First-principles data

amorphous In-Ga-Zn-O (In:Ga:Zn = 3:1:2), In atom (bonded to 5 O and 1 H; to 6 O without the defect; 2.29 Å from the defect) at an O vacancy holding two H (charge +2; as one H on metal and a hydroxyl; the missing O was bonded to 2 In and 1 Ga; nearest metals In at 2.1 Å, In at 2.4 Å, Ga at 2.4 Å, Ga at 3.2 Å and Zn at 3.5 Å) | DFT (r2SCAN) (remark: not checked against measurements; a learned potential made the glass; without the cell's charged background, about 0.2 eV higher per unit of positive charge; with the core hole its sign may differ) | initial-state In 1s core-level binding energy shift relative to the In average in the defect-free film 0.37 eV | ΔE_B(In 1s, initial state) with respect to the same site in the defect-free cell 0.27 eV